Computed values

Within r²SCAN+rVV10, a C atom (in C9H17N2Zr; bonded to H, 2 C and Zr; one of 5 alike) of the adsorbed product of the step O-H* + ZrCp(NMe2)3 → O-Zr(C5H5)(NMe2)2* + HNMe2 on hydroxylated β-Ga2O3(010), with 5.8 terminal OH and 5.8 bridging OH per nm² (coverage 0.73 per nm²) (remark: the product may have lower forms) is found to have an interatomic distance between bonded C and H atoms of 1.08 Å, a carbon–carbon bond length of 1.41 Å, an interatomic distance between bonded C and Zr atoms of 2.58 Å and a vertical distance above the highest heavy atom of the adsorbate-free surface of 0.7 Å.
subsurface N migration toward the (0001) surface of Ti (areal density 1.9 N atoms/nm², from the strongest binding site no more than 2.15 Å below the surface to the strongest one on it) was studied in r²SCAN+rVV10 + harmonic transition-state theory on rescaled rev-vdW-DF2 geometries and vibrations (remark: the same calculation in rev-vdW-DF2 missed its lab check; magnetic, but relaxed without spin), where its decimal logarithm of the rate constant k in reciprocal seconds at 200 °C equals 0.8, its decimal logarithm of the rate constant k in reciprocal seconds at 300 °C equals 3.0 and its decimal logarithm of the rate constant k in reciprocal seconds at 400 °C equals 4.5.
the reaction Ir(EtCp)(CO)2* → Ir(cyclo[C(CHCH3)CHCHCHCH])(CO)2* + H* on Ir(111) precovered with 5.6 CO per nm² (1.61 nm² cell) was studied in RPBE//rev-vdW-DF2 (remark: it binds differently on the clean surface), where its change in transition-state energy from the clean surface, with both energies relative to the gas equals 2.23 eV.
A Ta_Hf-F_O pair in HfZrO4 (space group Pc) (polar orthorhombic phase, Hf and Zr in alternate (001) planes, charge -1, spin 1/2, on the O site with 2 Hf and 2 Zr at a mean 2.19 Å, about C1 symmetry, nucleus: Zr with 7 O at 2.04 to 2.31 Å, 3.17 Å from the atom with the most spin) was studied in r²SCAN on HSE06 geometries (remark: this charge is never the stable one), where its Voronoi atomic spin population ρ equals 0.102 electrons.
Within HSE, a Zr_Al-Ge_Al pair in 2H-AlN (charge +1, spin 1/2, about Cs symmetry, nucleus: Al with 4 N at 1.85 to 1.90 Å, 3.2 Å from the atom with the most spin, mean of 2 alike) (remark: this charge is never the stable one; the sign means little, as η is near 1) is found to have an e²qQ/h of ²⁷Al of 2.75 MHz and an asymmetry parameter η of 0.99.
Within PBEsol on r²SCAN+rVV10 geometries, an unsupported 4-cation-layer (001) slab cleaved from ferroelectric o-HfO2 (Pca21) (polar axis along c, 1×2 supercell, 1 O²⁻ transferred from the negative to the positive surface per 52 Å²) (remark: not checked against measurements) is found to have a parent-crystal ΔE vs. bulk monoclinic (P21/c) of 60.0 meV per cation.
the reaction Al(dmap)Cl2* → AlCl2* + dmap* on Al/Cu-terminated θ-CuAl2(101) (dmap: 1-dimethylamino-2-propoxide) was studied in harmonic transition-state theory on r²SCAN+rVV10//rev-vdW-DF2 (remark: the same calculation in rev-vdW-DF2 missed its lab check on barriers), where its log10 of the forward rate constant in s⁻¹ at 200 °C equals -2.3, its log10 of the forward rate constant in s⁻¹ at 300 °C equals 0.5, its log10 of the forward rate constant in s⁻¹ at 400 °C equals 2.5, its log10 of the backward rate constant in site⁻¹ s⁻¹ at 300 °C and unit coverages equals 6.5 and its base-10 logarithm of the reactive sticking coefficient at 300 °C equals -0.9.
Within G0W0@ωB97X-D3(BJ)//ωB97X-D3(BJ), gaseous BCl2(NMe2) (name: dichloro(dimethylamino)borane) (remark: not checked against measurements) is found to have a binding energy of occupied level 14 counted down from the HOMO, degenerate levels counted once of 21.9 eV, a binding energy of occupied level 15 counted down from the HOMO, degenerate levels counted once of 23.6 eV, a binding energy of occupied level 16 counted down from the HOMO, degenerate levels counted once of 25.0 eV, a binding energy of occupied level 17 counted down from the HOMO, degenerate levels counted once of 25.8 eV and a binding energy of occupied level 18 counted down from the HOMO, degenerate levels counted once of 29.0 eV.
Within TASK on r²SCAN geometries, ZnTe (F-43m) with Ga on 3.12% of the Zn sites (5.6×10²⁰ cm⁻³) (periodic array of neutral dopants, at the undoped r2SCAN+rVV10 lattice, no spin-orbit coupling) (remark: not checked against measurements) is found to have a VBM shift upon doping, with host-core alignment of -0.015 eV, a spectral weight PKm(k) of the valence band edge state of 100 %, a proportion of the VBM wavefunction residing on Ga of 0.2 % and a valence band edge spin splitting (minority minus majority) of 0.013 eV.
Within HSE06 at r²SCAN's lattice, a N_O-F_O pair in rutile SnO2 (space group P42/mnm) (charge 0, C2v symmetry, local vibrational mode: the 2nd highest of 3) (remark: its lab check passed, but had no case like this; may lie within the host's longitudinal optical band) is found to have a mode frequency (harmonic) of 798 cm⁻¹.
Within harmonic transition-state theory on rev-vdW-DF2, the reaction Co(CO)3(NO)* → Co(CO)3* + NO* on Co/Si-terminated CoSi(100) precovered with 2.6 N(CH3)2 per nm² (supercell area of 1.17 nm²) (remark: this method missed its lab check on clean surfaces' barriers; the layer rearranges into a higher form than its reference, and a lower one may exist; no saddle, as the path falls straight to the products; may be too fast, as any rise to the separated fragments isn't counted) is found to have a common logarithm of the reaction probability per surface collision from the gas phase at 300 °C, layer blocking not included of 0.0.
Within TASK, an O vacancy near the interface of Si2N2O on Si(001) (4.0 Å into the amorphous Si2N2O from interface 1, at a site bonded to 2 Si) (remark: one site in one model; shallow levels aren't counted) is found to have a charge state of lowest formation energy over the whole Si band gap of 0.00 e.
Within HSE, a Zn_Ga-Hf_In pair in InGaZnO4 (space group P2/m) (Ga and Zn ordered in rows, charge +1, spin 1/2, on the In site with 6 O at a mean 2.19 Å, about Cs symmetry, nucleus: O with 1 Ga at 1.95 Å and 3 In at 2.18 to 2.25 Å, 2.69 Å from the atom with the most spin) is found to have a p-orbital spin population in the atom's PAW sphere of 0.031 electrons.
Si diffusion along the Σ7 (321)[-111] symmetric tilt grain boundary in bcc W was studied in r²SCAN (remark: this method missed its lab check), where its diffusion activation energy along [-111], including any defect formation equals 0.82 eV, its diffusion activation energy along [1-45], including any defect formation equals 4.74 eV, its activation energy in the easiest direction minus the bulk value equals -4.44 eV and its Ea,gb(min) − Ea,bulk + ΔE_seg equals -5.74 eV.
Within GGA-PBEsol, the band of the Al-O stretch of OH bonded to two Al (3 modes per cell) at the reacting site after the step O-H* + HfCl4 → O-HfCl3* + HCl on hydroxylated α-Al2O3(0001), with 15.3 bridging OH per nm² (1.4 nm² cell) (remark: not checked against measurements; the product may have lower forms; less sure, as it couples to atoms that were held; rough, from few k-points) is found to have an infrared intensity per cell, sum of the two in-plane polarizations of 540 km/mol.
Within transition-state theory on r²SCAN+rVV10, a single Ag adatom at an A step (with a square microfacet) of Au(111) (remark: this method missed its lab check on barriers) is found to have a terrace site-to-site jump frequency per path at 25 °C of 2e+10 s⁻¹ and a terrace site-to-site jump frequency per path at 100 °C of 4.6e+10 s⁻¹.
Interstitial Mo in 4H-SiC (space group P63mc) (4H polytype, charge +3, spin 3/2, about C3v symmetry, nucleus: C with 4 Si at 1.76 to 1.89 Å, 4.02 Å from the atom with the most spin, mean of 3 alike) was studied in r²SCAN on HSE06 geometries (remark: the ground state is unsure; in a test radical the isotropic part was over 25% off the all-electron value), where its ¹³C isotropic hyperfine parameter a_iso equals 4.09 MHz and its dipolar part of the ¹³C hyperfine interaction, (A∥ − A_iso)/2 equals 1.05 MHz.
Within r²SCAN, WC (space group P-6m2) (WC-type structure, in shear on (0001) along [2-1-10], other stresses relaxed) (remark: past the first instability in r2SCAN) is found to have a strain energy at 17.5% shear strain of 280.1 meV per atom, a strain energy at 21% shear strain of 380.8 meV per atom, a strain energy at 24.5% shear strain of 484.9 meV per atom, a strain energy at 26.2% shear strain of 536.6 meV per atom and a strain energy at 28% shear strain of 584.8 meV per atom.
Ta substituting for Hf near the a-HfO2/a-SiO2 interface (a-HfO2 side, 0.1 Å from interface 2, site with 7 O nearest neighbors) was studied in TASK (remark: one site in one model; shallow levels aren't counted; includes a wider rearrangement of the stack), where its preferred charge state for a Fermi level at the valence band top of amorphous HfO2 equals 1 e and its q at EF = E_CBM of amorphous HfO2 equals -4 e.
The band of the bend of CH bonded to two C and Ru (the 2nd highest in wavenumber of 6 such; one mode per cell) at the reacting site after the step RuCp2 → Ru(C5H5)* + C5H5* on clean Rh(111) (1.0 nm² surface cell) was studied in r²SCAN+rVV10 (remark: not checked against measurements; the product may have lower forms), where its IIR per cell (E ⊥ surface) equals 0.0 km/mol.
Within PBEsol ΔSCF on r²SCAN+rVV10 geometries, a Si atom (in H4Si2; bonded to 2 H and Si, and to N of the surface; one of 2 alike) of reacted Si2H6 (split into H4Si2 (on N) and 2 × H (on Ga)) on clean GaN(10-10) surface (adsorbate coverage of 1.01 per nm²) (remark: its lab check passed, but had no case like this; other products may be lower) is found to have an EB(Si 2p3/2) (adsorbate-free surface E_vac = 0, calibrated to one experimental line) of 106.03 eV.
Cu diffusion via vacancies in TaN (space group P-62m) (Ta-site substitutional–vacancy pair, vacancy also on the Ta site) was studied in r²SCAN, where its QTAIM (Bader) net atomic charge of Cu at the saddle point equals 0.45 e, its magnetic moment of Cu at the transition state equals 0.02 Bohr magnetons, its relaxation volume at the saddle point equals 3.7 Å³ and its closest Cu-N contact in the saddle-point configuration equals 1.91 Å.
Zn diffusion via vacancies in Mo2C (space group Pbcn) (substituting for Mo, with an Mo vacancy partner, cell setting a < c < b, rich conditions bounded by the elemental phases or by spontaneous vacancy formation, other compounds neglected) was studied in PBEsol on r²SCAN geometries (remark: the same calculation in r2SCAN missed its lab check; diffusion in real samples may be far faster), where its Q with thermal equilibrium vacancies (Mo-rich limit) equals 5.58 eV and its Q with thermal equilibrium vacancies (C-rich limit) equals 5.27 eV.
Within ωB97X-D3(BJ), the SiBr2(NH2)2 + NH3 → SiBr(NH2)3 + HBr protolysis transition state in the gas phase (singlet reaction channel) is found to have a breaking Si–Br bond length of 3.65 Å, a Mayer bond index of the breaking Si···Br bond of 0.06, a breaking H–N bond length of 1.52 Å, a Mayer bond index of the breaking H···N bond of 0.22, an interatomic distance R(Si-N) of the incipient bond of 1.75 Å and a Mayer bond order of the incipient Si···N bond of 1.06.
the nonpolar orthorhombic Pbcn polymorph of HfO2 at cation fractions of 6.25% Sr and 6.25% W (fully relaxed, single Hf28Sr2W2O64 SQS) was studied in r²SCAN+rVV10, where its mean atomic charge of Sr from Bader analysis equals 1.60 e, its mean atomic charge of Hf from Bader analysis equals 2.73 e, its mean atomic charge of W from Bader analysis equals 3.16 e and its mean atomic charge of O from Bader analysis equals -1.34 e.
Within rev-vdW-DF2, SiI3OCH(CH3)2* dissociation into CH3CH(CH3)O* and SiI3* on the Si/Ti-terminated Ti5Si3(0001) surface (remark: not checked against measurements; the program warned about an electronic state; an adsorbate has partly split) is found to have a reaction energy for separately adsorbed reactants and products of -2.10 eV.
Within r²SCAN ΔSCF on r²SCAN+rVV10 geometries, a Ti atom (in C11H18OTi; bonded to O and 5 C, and to 2 O of the surface) of the adsorbed product of the step O-H* + O-Ti(C5Me5)(OMe)2* → (O)2Ti(C5Me5)(OMe)* + MeOH (earlier: Ti(C5Me5)(OMe)3 binds at O-H and loses OMe as MeOH) on hydroxylated anatase TiO2 (001) facet with 4.7 singly coordinated OH groups per nm² (adsorbate coverage of 0.78 per nm²) (remark: not checked against measurements; the real surface's full reconstruction is left out; the product may have lower forms; less sure for a transition metal in a compound) is found to have a core-level Ti 2p3/2 binding-energy shift (relative to Ti bonded to 3 O and 5 C in gaseous Ti(C5Me5)(OMe)3) of 0.75 eV, an initial-state part of the Ti 2p3/2 shift (relative to Ti bonded to 3 O and 5 C in gaseous Ti(C5Me5)(OMe)3) of 1.82 eV and a final-state (screening) part of the Ti 2p3/2 shift (relative to Ti bonded to 3 O and 5 C in gaseous Ti(C5Me5)(OMe)3) of -1.07 eV.
the formation of CH3CH(CH3)O* and H* from CH3CH(CH3)OH* on the Mo(110) slab with EtCp preadsorbed at a surface density of 2.3 nm⁻² (supercell area of 1.75 nm²) was studied in harmonic transition-state theory on r²SCAN+rVV10//rev-vdW-DF2 (remark: the same calculation in rev-vdW-DF2 missed its lab check on clean surfaces' barriers; may be too fast, as any rise to the separated fragments isn't counted), where its log10 of the forward rate constant in s⁻¹ at 200 °C equals 11.5, its log10 of the forward rate constant in s⁻¹ at 300 °C equals 11.7 and its log10 of the forward rate constant in s⁻¹ at 400 °C equals 11.9.
Within GGA-PBEsol, the band of the symmetric N-H stretch of hydrogen-bonded NH2 bonded to Si (one mode per cell) at the reacting site after the step N-H* + Si(nPr)(OMe)3 → N-Si(nPr)(OMe)2* + MeOH on β-Si3N4(0001) with 6.0 NH2 and 6.0 NH per nm² (1.5 nm² cell) (remark: such values missed their lab check in r2SCAN+rVV10; the product may have lower forms) is found to have a harmonic normal-mode frequency of 3357 cm⁻¹.
IrAl(110) / TaN(0001) (WC type, Ta-terminated) coincidence interface containing interstitial F (area per solute 1.14 nm², supercell with 9:16 surface cells, rotation angle 5.9°, in-plane strains in TaN of -0.4% and -4.2%) was studied in r²SCAN (remark: this method missed its lab check; an idealized interface, with no sites tried inside the TaN; the host has moments that may be an artifact; the conductor would break within itself first), where its change in Griffith work of interfacial separation per solute atom (Rice-Wang, negative if embrittling), solute on the IrAl fracture surface equals -2.40 eV and its ΔW_sep (solute on the IrAl fracture surface) equals -0.34 J/m2.
the reaction Co(tmeda)Cl2(g) + 1/2 (CH3)3CNH2(g) → Co(s) + 5/6 tmeda(g) + 1/2 CH3C(CH2)NH2(g) + 7/12 C2H4(g) + 1/3 HCN(g) + 2 HCl(g) (tmeda: tetramethylethylenediamine) was studied in rev-vdW-DF2 (remark: this method missed its lab check, putting depositions too far uphill), where its reaction energy without zero-point or thermal corrections equals 2.40 eV, its reaction free energy ΔG(T = 200 °C, pi = 1 bar for each gas) equals 0.08 eV, its reaction free energy ΔG(T = 300 °C, pi = 1 bar for each gas) equals -0.32 eV and its reaction free energy ΔG(T = 400 °C, pi = 1 bar for each gas) equals -0.73 eV.
Within r²SCAN+rVV10//rev-vdW-DF2, the reaction NiCp(NO)* → Ni(cyclo[CCHCHCHCH])(NO)* + H* on Ni-terminated δ-Ni2Si(100) (axes b < a < c) precovered with 15.3 Si per nm² (1.05 nm² cell) (remark: this method puts whole depositions too far uphill; the surface itself rearranges; an adsorbed state may be short-lived) is found to have a reaction energy for separately adsorbed reactants and products of -0.26 eV.